DFT results

compound; symmetry; system; functional; displacement of the Cl atom from the nearest ideal Pt lattice site [angstrom]
PtAl2; Fm-3m; added Cl atom, having taken the site of one Pt, which it pushed off; r2SCAN meta-GGA; 0.61